* ordered BaCu2Te0.75Se1.25 (space group Pm, #6): r2SCAN (remark: doubtful: it includes the strain energy of another functional's geometry) mixing energy relative to BaCu2Te2 and BaCu2Se2 in the Pnma structure 19.77 meV/atom